| Formula | Symmetry | Case | Functional | Result |
|---|---|---|---|---|
| In₅PAs₄ | I4̄m2, No. 119 | uniaxially strained by +3% along [110] | DFT-LDA | strain-induced change in total energy 4.024 meV atom⁻¹; axial stress under uniaxial loading (tensile positive) 1.655 GPa |
| double perovskite strontium gallium tantalate | Fm3̄m, No. 225 | +3% biaxial strain in (110), no Poisson relaxation | DFT (PBE) | strain-induced change in total energy 25.16 meV atom⁻¹; mean in-plane stress (negative in compression) 9.819 GPa |
| manganese(II) telluride | P6₃/mmc, No. 194 | under biaxial strain of +0.5% in the (112̄0) plane | MACE-MPA-0 (machine-learned potential) | strain-induced change in total energy 0.183 meV atom⁻¹; mean in-plane stress (negative in compression) 0.246 GPa |
| MnCdSe₂ | C2/m, No. 12 | +1% biaxial strain in (010), no Poisson relaxation | PET-OMat-S (machine-learned potential) | strain-induced change in total energy 1.899 meV atom⁻¹; mean in-plane stress (negative in compression) 1.337 GPa |